According to r²SCAN+rVV10, the (210) surface of Cd2Ge2SbAs3 (C2) has a surface energy γ of 0.68 J m-2.
At the r²SCAN+U level, the (130) surface of KMnPO4·H2O (Pmn21) shows a surface energy γ of 0.46 J m-2.